[r2SCAN+rVV10] amorphous SiO2 with 4.1 OH/nm², MoCl5 adsorbed on a full inhibitor layer of bis(dimethylamino)dimethylsilane (bound by SiMe2(NMe2)2 + H* → SiC4H12N* + C2H7N; 2.1 per nm²), surface cell area 1.45 nm² (remark: not checked against measurements; one patch of a glass that a learned potential made; the slab has a lower form): adsorption energy for molecular (undissociated) adsorption, negative if favorable = -0.99 eV
[rev-vdW-DF2] I elimination from adsorbed cyclo[CH(SiI)CHCHCHCH] to adsorbed cyclo[CH(Si)CHCHCHCH] plus adsorbed I on the Si-terminated NiSi2(111) surface (remark: this method missed its lab check): forward activation barrier from the adsorbed reactant = 0.16 eV
[HSE06 on r2SCAN geometries] amorphous InGaZnO_x (In/Ga/Zn molar ratio 5/1/6), O atom (bonded to 3 In and 1 Ga; to 2 In and 1 Ga without the defect; 3.79 Å from the defect) at interstitial H (charge -1; as a hydroxyl; nearest metals In at 2.2 Å, Zn at 2.4 Å, Zn at 2.5 Å, In at 2.5 Å and In at 2.9 Å) (remark: such values missed their lab check; a learned potential made the glass; metals trap two of the electrons, and in HSE06 such forms are almost never as stable as charge +1; includes a lasting rearrangement of the glass): ¹⁷O C_Q = -3.65 MHz
[r2SCAN with semicore states] amorphous InGaZnO_x (In/Ga/Zn molar ratio 3/2/1), O atom (bonded to 3 In at 2.02 to 2.26 Å), quenched structure 2, no defects (remark: such values missed their lab check; a learned potential made the glass): ¹⁷O C_Q = 4.24 MHz
[r2SCAN+rVV10 on rev-vdW-DF2 geometries] bare Ni(111), ordered monolayer of the thiol C2H6S (R-SH → RS* + ½ H2, R = ethyl), 5.5 molecules per nm², 2 per cell (remark: not checked against measurements): ΔE_rxn per molecule (vs uncoated surface + gas, negative if favourable) = -1.90 eV, work function of the surface without the monolayer = 5.02 eV
[optB88-vdW//rev-vdW-DF2] elementary step SiI2CH2CHCH2* → CH2CHCH2* + SiI2* on Ni-terminated δ-phase Ni2Si(100) (b < a < c setting) (remark: the same calculation in rev-vdW-DF2 missed its lab check): forward activation barrier from the adsorbed reactant = 0.87 eV
[rev-vdW-DF2] CH3C(C)C(CH2)CH3 on Ru(0001): closest C(ads)–Ru(surf) contact = 2.00 angstrom, closest H(ads)–Ru(surf) contact = 1.99 angstrom, max. C-C bond length (adsorbate) = 1.52 angstrom, d(C–H) in the adsorbate = 1.14 angstrom
[B2GP-PLYP-D3(BJ)//ωB97X-D3(BJ)] gas-phase dissociative ionization e⁻ + Mg(NMe2)(OH) → Mg(NMe2) + OH⁺ + 2 e⁻ (remark: not checked against measurements): thermochemical reaction threshold ΔE(0 K) = 17.56 eV
[r2SCAN ΔSCF on r2SCAN+rVV10 geometries] bare (0001) surface of α-Al2O3, F atom (bonded to C; one of 2 alike) of intact adsorbed CF3COOH, areal coverage of 0.73 per square nanometer (remark: not checked against measurements; at best metastable, as a reacted form is lower; a bond of the surface opens): F 1s XPS chemical shift referenced to the F atom bonded to C in the free CF3COOH molecule = -0.83 eV, initial-state term of ΔE_B(F 1s) relative to F attached to C in CF3COOH gas = 0.06 eV, screening contribution to the F 1s binding energy shift with respect to F bound to C in gaseous CF3COOH = -0.89 eV
[ωB97M-V//r2SCAN+rVV10] otherwise H-terminated 4H-SiC(0001), reaction C3H8(g) → CH(CH3)2* + H* (dissociative adsorption) at two neighbouring top atoms (bare Si and bare Si), 0.98 nm² supercell (remark: not checked against measurements; its electronic state is in doubt): ΔE_ads before reaction (negative if bound) = -0.30 eV, energy of reaction, from isolated reactants to product = -2.93 eV
[r2SCAN+rVV10] parallel bilayer of SnS2 on GaSe midway between AbbA BcA and AbbA CaB stacking, sites labeled bottom to top, uppercase for anions and lowercase for cations, strained to the same lattice parameter (remark: not checked against measurements): total-energy difference E_tot − E_tot(AbbA BcA) = 17.41 meV per unit cell, interlayer spacing d (between the facing atomic planes) = 3.305 angstrom, electrostatic potential of the top vacuum region relative to the bottom one = -48.5 mV
[HSE06 on r2SCAN+rVV10 geometries] tetragonal (P42/nmc) Hf0.5Zr0.5O2 with Ce on 3.12% of the cation sites, stress-free, one quasi-random Zr16Hf15CeO64 cell (remark: not checked against measurements): calculated bandgap energy (counting any defect levels) = 4.35 eV
[rev-vdW-DF2] Si-terminated C49-TiSi2(021) slab (cell edges a < c < b) with adsorbed CH4: ΔE_ZPE upon adsorption = 0.02 eV, Bader net charge Q_ads = -0.02 e, work-function difference between the surface with and without the adsorbate, one adsorbate per 1.36 nm² = -0.03 eV, highest harmonic vibrational frequency of the adsorbate = 3056 cm⁻¹
[PBEsol] wurtzite Al0.67Sc0.33N with 16.7% B on the cation sublattice, (0001) film, equibiaxial strain -2%, one SQS realization (Al24Sc16B8N48), single polarization domain (remark: not checked against measurements): C11 = 294 GPa, C12 = 164 GPa, C13 = 129 GPa, C33 = 225 GPa, C44 = 79 GPa
[r2SCAN ΔSCF on r2SCAN+rVV10 geometries] bare a-InGaZnO4, C atom (bonded to 3 H and Zn, and to Zn of the surface) of intact adsorbed ZnMe2, areal coverage of 0.86 per square nanometer (remark: its lab check passed, but had no case like this; one small patch, and a learned potential made the glass; at best metastable, as a reacted form is lower): E_B(C 1s) (adsorbate-free surface E_vac = 0, calibrated to one experimental line) = 290.24 eV
[r2SCAN] wurtzite-structure AlN alloyed with Sc at 16.7% cation-site occupancy, Sc atoms filling entire columns along c, stress-free Al40Sc8N48 supercell, lowest-barrier unconstrained polarization reversal pathway found in 48 f.u. (remark: not checked against measurements): switching barrier E_b = 79.0 meV per formula unit
[rev-vdW-DF2] SiBrN(CH3)2 adsorbed on the (110) facet of tetragonal-phase MoSi2 terminated by molybdenum and silicon: closest N(ads)–Mo(surf) contact = 2.39 angstrom, d_min(Si_ads-Si_surf) = 2.28 angstrom, closest Si(ads)–Mo(surf) contact = 2.85 angstrom, d(C–N) in the adsorbate = 1.48 angstrom, d(N–Si) in the adsorbate = 1.82 angstrom, d(Si–Br) in the adsorbate = 2.29 angstrom
[transition-state theory on r2SCAN+rVV10] amorphous Si3N4 surface with 4.3 NH2 nm⁻² and 4.3 NH nm⁻², reaction [C6H5S]* + Mo(CO)6 → [C6H5S]Mo(CO)5* + CO at a full inhibitor layer of benzenethiol (bound by PhSH + NH2* → C6H5S* + NH3; 3.4 per nm²), lateral cell area 1.16 nm², under 10 Pa of gas (remark: not checked against measurements; an unconfirmed saddle; its edge-sharing tetrahedra may be unusually reactive; one patch of a glass that a learned potential made; the slab has a lower form; with estimated vibrations): Arrhenius parameter E_a for the rate constant from the adsorbed state at 250 °C = 2.69 eV, log₁₀ of the Arrhenius prefactor for the surface reaction starting from the adsorbed state, in s⁻¹, at 250 °C = 12.2, lg(k/s⁻¹) for the reaction starting from the adsorbed state, 250 °C = -13.7, log10 of the rate constant of the reverse reaction in s⁻¹ at 250 °C = 5.9, log10 of the reaction probability at 250 °C = -26.6
[rev-vdW-DF2] TiF4 on clean NiSi(010) (Pnma setting, b the shortest axis), molecular adsorption, coverage 0.89 nm⁻² (remark: not checked against measurements; may include a relaxation of the slab itself; partly dissociated, with a bond stretched by over 18%; the thin slab distorts; the surface is metastable, as it has a lower form): adsorption energy (negative if bound) = -1.15 eV
[HISS + transition-state theory with r2SCAN prefactors] interstitial H2 in amorphous InGaZnO_x (In:Ga:Zn = 2:1:3), mean across sites adjacent to voids (remark: a learned potential made the glass; not checked against measurements): log₁₀(k/s⁻¹) of the lowest-barrier H2 migration hop at 100 °C, q = 0 = -1.9, log₁₀(k/s⁻¹) of the lowest-barrier H2 migration hop at 250 °C, q = 0 = 2.2, log₁₀(k/s⁻¹) of the lowest-barrier H2 migration hop at 400 °C, q = 0 = 4.5
[r2SCAN] interstitial H in amorphous In-Ga-Zn oxide (In:Ga:Zn = 3:1:2), mean over O sites bonded to 1 In + 3 Zn (remark: a learned potential made the glass; not checked against measurements): energy relative to the average O site, charge +1 = -0.24 eV
[B2GP-PLYP-D3(BJ)//ωB97X-D3(BJ)] vapor-phase elimination of atomic Br from PBr2 to give PBr (remark: not checked against measurements): BDE(0 K) = 2.63 eV
[HISS] N on O's site in amorphous In-Zn oxide (In:Zn = 2:1), at an O site originally bonded to Zn at 1.87 Å, In at 2.04 Å, Zn at 2.05 Å (remark: a learned potential made the glass; not checked against measurements, and a related check on crystals missed; one site in one model): E_CBM - E(+1/-1) = 0.53 eV, E(+1/-1) - E_VBM = 2.22 eV
[optB88-vdW//rev-vdW-DF2] CH2NC(CH3)NC adsorbed on Co(0001) (remark: the same calculation in rev-vdW-DF2 missed its lab check): ΔE_form with CH4, NH3 and H2 gases as the energy reference = 4.86 eV